Calculated properties

Task: estimate the r2SCAN result for a Ga atom (bonded to 4 O; 3.71 Å from the defect) at an O vacancy holding one H (charge +1; as H on metal; the missing O was bonded to 3 In and 1 Ga; nearest metals Ga at 1.9 Å, In at 2.2 Å, In at 2.4 Å, In at 2.6 Å and Ga at 3.6 Å) in InGaZnO4 in the amorphous phase (remark: such values missed their lab check; a learned potential made the glass).
Answer: C_Q (e²qQ/h) of ⁷¹Ga 16.2 MHz and quadrupolar asymmetry 0.71